| Formula | Space group | System | Functional | Remark | Result |
|---|---|---|---|---|---|
| amorphous oxide of Ga and Zn in the atomic ratio 1:5 | - | Zn atom (with a share of the trapped electrons; neighbours O at 2.05, 2.07 and 2.21 Å; nearest metal Zn at 2.50 Å; 2.33 Å from the defect) at interstitial H (charge -1; as a hydroxyl; nearest metals Zn at 2.3 Å, Zn at 2.4 Å, Ga at 2.5 Å, Zn at 2.5 Å and Zn at 2.6 Å) | LAK on r2SCAN geometries | such values missed their lab check; a learned potential made the glass; it may ionize in a larger cell; metals trap two of the electrons, and in HSE06 such forms are almost never as stable as charge +1; includes a lasting rearrangement of the glass | nuclear quadrupole coupling constant C_Q of ⁶⁷Zn 22.2 MHz; quadrupolar asymmetry parameter ηQ 0.78 |
| unimolecular decomposition of CoF2Cl(g) to CoFCl(g) and F(g) | - | - | CCSD(T)//ωB97X-D3(BJ) | not checked against measurements | dissociation energy at 0 K 3.10 eV |
| clean amorphous InGaZnO4 | - | Cl atom (bonded to Si, and to Zn of the surface) of intact adsorbed Si2Cl6, 0.86 nm⁻² coverage | HSE06 ΔSCF on r2SCAN+rVV10 geometries | its lab check passed, but had no case like this; one small patch, and a learned potential made the glass; at best metastable, as a reacted form is lower | Cl 2p3/2 BE (vs. E_vac of the adsorbate-free surface, one-point calibration to experiment) 205.91 eV |
| the Si adatom on Mo/Si-terminated A15 Mo3Si(211) | - | ideal cut, lowest-energy termination | PBEsol + transition-state theory with r2SCAN vibrations | the same calculation in r2SCAN missed its lab check on pure metals' adatoms; a lower path may exist; this ideal face wouldn't be stable in equilibrium | log₁₀(D∥ / cm² s⁻¹) of the defect at 300 °C, parallel to [01-1] -15.0 |
| β-Si3N4 (0001) surface without adsorbates | - | Cl atom (bonded to Hf, and to Si of the surface; one of 3 alike) of intact adsorbed HfCl4, 0.67 nm⁻² coverage | PBEsol ΔSCF on r2SCAN+rVV10 geometries | its lab check passed, but had no case like this; the surface is metastable, as it has a lower form; partly dissociated, with a bond stretched by over 18% | Cl 2p3/2 BE (vs. E_vac of the adsorbate-free surface, one-point calibration to experiment) 205.34 eV |
| zinc-blende carborundum | - | Ta incorporated on the C sublattice (TaC) | HSE06 | a further charge may be stable | highest stable defect charge state 3 e; q_min (lowest stable charge state) 0.00 e |
| aqueous [MoO2(C6H5O2)(OH)(H2O)] complex | - | distorted octahedral, singlet, ligand bound by 1 phenolic O and 1 phenolic OH, protonated at coordinated phenolic O; ligand, in any protonation state: catecholate | B3LYP-D4/C-PCM with no outer waters | - | bond length from Mo to the ligand's phenolic O 1.963 Å; bond length from Mo to the ligand's phenolic OH 2.388 Å; Mo–oxo bond length 1.706 Å; r(Mo-OH) 1.916 Å; distance between molybdenum and the coordinated water oxygen 2.397 Å |
| H adatom on Mo(110) already carrying 10.7 F atoms/nm² | - | cell cross-section 1.12 nm^2 | r2SCAN+rVV10//rev-vdW-DF2 | the same calculation in rev-vdW-DF2 missed its lab check on clean surfaces; the layer has a lower arrangement that the search missed | formation energy referenced to gas-phase H2 -0.61 eV; ΔΔE_ads vs. clean surface (positive = weaker binding) 0.20 eV |
| dissociative electron capture by gaseous CHFClBr to give CFClBr⁻ and atomic hydrogen | - | - | PBE0-D3(BJ)//ωB97X-D3(BJ) | not checked against measurements | Eth (thermochemical, 0 K) 1.91 eV |
| aqueous cleavage of the B-N bond of B(OH)2-NHB(NH2)2 (a cluster model of boron nitride) by water | - | associative pathway in pure water, 3 extra explicit H2O | r2SCAN-D4/SMD//B3LYP-D4 | this method missed its lab check | Gibbs free energy of the reactant complex relative to the separated reactants at 25 °C 14.7 kJ mol⁻¹; Gibbs energy change from the separated reactants to the first intermediate (adduct) at 25 °C 54.7 kJ mol⁻¹; free energy of the second transition state (3 hydrogen transfers) with respect to the isolated reactants at 25 °C 69.0 kJ mol⁻¹; Gibbs energy ΔG of the 2nd intermediate (addition complex) relative to the infinitely separated reactants at 25 °C 8.7 kJ mol⁻¹; TS3 free energy vs. free reactants (B-N bond rupture, 25 °C) 17.0 kJ mol⁻¹; ΔG(separated reactants → product complex) at 25 °C -16.3 kJ mol⁻¹ |
| gaseous AlCl3(NHMe2) | - | name: trichloro(dimethylamine)aluminium | ωB97M-V//ωB97X-D3(BJ) | the ion is at best metastable | Al 3s character of the added electron's orbital in the geometry-optimised anion 38 %; Al 3p character of the added electron's orbital in the geometry-optimised anion 26 %; Cl 3p character of the added electron's orbital in the geometry-optimised anion 24 %; excess-electron orbital weight outside the occupied free-atom shells (relaxed anion) 9 %; RMS radius of the excess-electron orbital in the relaxed anion 2.2 Å |
| gaseous [Nb(NH2)5]2 | - | - | PBE0-D3(BJ) | - | d_min(Nb-N), central atom to ligand 1.988 Å; longest Nb-N bond length, centre to ligand 2.239 Å; IAO partial charge of the central Nb atom 1.62 e; Bader charge of the central Nb atom 2.67 e; M–M distance, where M is the central atom 3.508 Å |
| monoclinic (P21/c) HfO2 where La and Gd occupy 3.12% and 3.12% of the cation sites and compensating vacancies occupy 1.56% of the O sites | - | fully relaxed Hf30LaGdO63 supercell, one special quasi-random structure | r2SCAN | not checked against measurements | ⟨ε∞⟩ 4.52 |
| the aqueous reaction CH3C(O)OOH + H8OSi4 (SMILES O[SiH]1[SiH2][SiH2][SiH2]1) → CH3COOH + H8O2Si4 (SMILES O[SiH]1O[SiH2][SiH2][SiH2]1) | - | undissociated molecules at 1 mol/L in pure water, no explicit solvent | DLPNO-CCSD(T)/CBS//B3LYP-D4 plus ωB97M-V/SMD solvation | checked against only a few measurements | change in Gibbs energy on reaction at 25 °C -558.7 kJ mol⁻¹ |
| adsorbate-free Ru(0001) | - | Al atom (bonded to 2 C, and to 3 Ru of the surface) of intact adsorbed AlHMe2, 0.99 nm⁻² coverage | r2SCAN on r2SCAN+rVV10 geometries | at best metastable, as a reacted form is lower | Bader effective charge of aluminum in the ground state 2.20 e; Bader charge of Al with the core hole (hole charge included) 1.60 e; Bader electrons gained by the adsorbate upon core-hole creation (overestimates the charge transfer) 1.33 |
| amorphous multicomponent oxide with In, Ga and Zn cations in a mole ratio of 1:4:1 | - | Ga atom (bonded to 4 O; 3.99 Å from the defect) at an O vacancy holding one H (charge -1; as H on metal; the missing O was bonded to 3 Ga; nearest metals Ga at 1.8 Å, Ga at 2.0 Å, Ga at 2.3 Å, In at 2.8 Å and Ga at 2.9 Å) | r2SCAN | not checked against measurements; a learned potential made the glass; metals trap two of the electrons, and in HSE06 such forms are almost never as stable as charge +1; includes a lasting rearrangement of the glass; without the cell's charged background, about 0.2 eV higher per unit of positive charge; with the core hole its sign may differ | initial-state Ga 1s binding energy relative to the average for gallium in the defect-free film 0.23 eV; Ga 1s BE shift (initial state only, same atom, defective minus pristine) 0.23 eV |
| diamond cubic Si | Fd-3m | Zn on Si's site, charge -1, spin 1/2, about Cs symmetry, nucleus: Zn with 4 Si at 2.35 to 2.50 Å, part of the defect, 2.5 Å from the atom with the most spin | HSE06 | the isotropic part lacks core polarization | ⁶⁷Zn principal hyperfine coupling constant (smallest in magnitude) 5.48 MHz; ⁶⁷Zn principal hyperfine coupling constant (intermediate in magnitude) -25.9 MHz; principal component of A(⁶⁷Zn) with the largest absolute value -26.6 MHz |
| amorphous Ta2O5 film surface with an areal OH density of 4.7/nm² | - | reaction MoCl5 → MoCl4* + Cl* (with one of the surface's O pulled off it and onto the Mo in the product's settled form), simulation cell cross-section 1.27 nm² | r2SCAN+rVV10 | not checked against measurements; one patch of a glass that a learned potential made; other bonds change too; the slab has a lower form | energy change from isolated reactants to adsorbed products, surface annealed -2.68 eV |
| clean (111) surface of copper | - | one impact of a neutral 50 eV Ar atom, normal incidence, aimed 0.1 Å from the topmost Cu atom, impact parameters 0.10 Å to top-layer Cu and 1.36 Å to Cu lying 2.1 Å below the top, slab temperature 0 K | r2SCAN molecular dynamics | not checked against measurements; one trajectory, not a mean | exit energy of the reflected Ar 5.21 eV; fraction of incident energy retained by the reflected Ar 10.4 %; exit angle of the scattered Ar from the surface normal 19 deg; scattering angle of reflected Ar relative to the incident direction 161 deg |
| unsupported c-HfO2(111) film (P-43m, 5 cation layers) | - | adsorbate-free, no symmetry breaking allowed | one-shot HSE06 on r2SCAN+rVV10 orbitals and geometries | not checked against measurements | relative energy of the parent bulk polymorph, referenced to bulk monoclinic P21/c 184.8 meV per cation |
| second transition state for Si–N bond breaking in aqueous silicon nitride etching by H2O with the aid of HF (cluster model Si(NH2)2(OH)-NHSiH3) | - | 3 further explicit waters, etchant at 1 mol/L, associative path; at this point: H transfer | ωB97M-V/SMD//B3LYP-D4 | - | Wiberg index of the scissile Si–N bond to the leaving group 0.76; intrinsic atomic orbital (IAO) charge on the Si center 1.76 e; IAO charge q(N) of the leaving atom -1.18 e |
| OH-terminated a-SiO2, 4.1 OH/nm² | - | etch step (*O)2SiF2 + H2O(g) → (*O)SiF2(OH) + *OH (H2O breaking the Si-O back bond; once the site has reacted with 1 HF), initial Si site coordination: 2 F at 1.57/1.58 Å + 2 O at 1.59/1.61 Å, A_cell = 1.45 nm² | r2SCAN+rVV10 | one patch of a glass that a learned potential made; one site of one small amorphous model; the surface is metastable, as it has a lower form | length of the Si–O bond formed in the reaction, in the product geometry 1.59 Å; length of the O–H bond formed in the reaction, in the product geometry 0.96 Å |
| hafnium disilicide (HfSi2) | Cmcm | randomly distributed substitutional Si on Hf sites, Hf-site fraction 18%, overall site fraction 5.9/100 | PBEsol | many defects may have changed form on relaxing | ρ 7.23 g/cc; relative volume difference from the pristine crystal with the same number of sites (uncertain by 0.5 percentage points or more) 0.3 % |
| GaAs (space group F-43m) doped with 6.9×10²⁰ cm⁻³ Te occupying 3.12% of the As sublattice | - | neutral dopants in a periodic supercell, undoped r2SCAN lattice parameters, without SOC | HSE06 on r2SCAN geometries | not checked against measurements | undoped-host L-valley offset EL − Ec 0.411 eV; doping-induced shift of the L valley relative to the conduction band edge -0.025 eV |
| wurtzite GaN | P63mc | W migration by the interstitial mechanism, path: the lowest for long-range travel within one plane, charge +3 | r2SCAN | the supercell may bias an open shell's anisotropy; not checked against measurements | lowest principal value of the migration dipole tensor, P_saddle − ⟨P_ground⟩ with the ground state averaged over its orientations (positive when it dilates the lattice) -5.8 eV; middle eigenvalue of ΔP = P_saddle − ⟨P_ground state⟩, with ⟨ ⟩ the average over orientations (positive for lattice expansion) 1.8 eV; largest principal value of the saddle-point elastic dipole tensor relative to the orientationally averaged ground-state dipole tensor (positive for lattice expansion) 10.5 eV |
| Pb3AgZr5 | P63/mcm | relaxed using the r2SCAN functional | PBEsol | - | product of bulk resistivity and electron mean free path for current along a, with constant mean free path 38.4 ×10⁻¹⁶ Ω m²; (ρ₀λ)_c, constant mean free path 10.3 ×10⁻¹⁶ Ω m²; ρλ (constant λ, from direction-averaged σ) 20.2 ×10⁻¹⁶ Ω m² |
| regular Si-Si bond near the interface of SiO2 on Si(001) under 1.5% biaxial tension | - | 1.6 Å into the Si from interface 1, at a site bonded to 1 O + 3 Si, Fermi level at the VBM of Si | r2SCAN | one site in one model; not checked against measurements | ΔEf for charge 0 relative to the neutral site as built 0.00 eV |
| bare m-WO3(001) surface | - | ordered monolayer of the carboxylic acid C19H38O2 (R-COOH → RCOO* + H*, R = octadecyl, H* on a surface anion), grafting density 3.69 molecules/nm², 2 per simulation cell | BEEF-vdW on rev-vdW-DF2 geometries | this kind of calculation missed its lab check; such changes were mostly too negative; protons moved, so the layer isn't quite the equation's product | coating-induced work function change Δφ from the vacuum level shift under flat-band conditions -1.90 eV |
| amorphous In2O3 | - | In atom (bonded to 6 O; to 5 O without the defect; 3.14 Å from the defect) at interstitial H (charge -1; as a hydroxyl; nearest metals In at 2.7 Å, In at 2.8 Å, In at 2.9 Å, In at 3.0 Å and In at 3.1 Å) | HSE06 on r2SCAN geometries | such values missed their lab check, which had only other elements; a learned potential made the glass; it may ionize in a larger cell; metals trap two of the electrons, and in HSE06 such forms are almost never as stable as charge +1 | nuclear quadrupole interaction constant C_Q(¹¹⁵In) -219 MHz |
| unimolecular decomposition of MoOFCl(g) to MoOF(g) and Cl(g) | - | - | PBE0-D3(BJ)//ωB97X-D3(BJ) | not checked against measurements | dissociation energy at 0 K 4.32 eV |
| amorphous multicomponent oxide with In, Ga and Zn cations in a mole ratio of 1:3:6 | - | In atom (neighbours O at 2.04, 2.09, 2.13, 2.16 and 2.21 Å; nearest metal Ga at 2.99 Å; 4.52 Å from the defect) at an O vacancy (charge +1; the missing O was bonded to 4 Zn; nearest metals Zn at 1.8 Å, Zn at 2.1 Å, Zn at 2.7 Å, Zn at 2.8 Å and Ga at 3.5 Å) | r2SCAN | a learned potential made the glass; this form is never the stable one in HSE06 | local s spin magnetization inside the PAW sphere 0.004 electrons; p component of the local spin magnetization in the PAW sphere 0.003 electrons; atomic d spin population ρd within the PAW radius 0.001 electrons |
| gaseous MoMe(CO)2 | - | name: dicarbonyl(methyl)molybdenum | ωB97M-V//ωB97X-D3(BJ) | a ground state's spin is unsure | E(anion//anion) − E(anion//neutral) -0.35 eV |